W2CSi (space group P-6m2); r2SCAN; atomic volume: 13 Å³/atom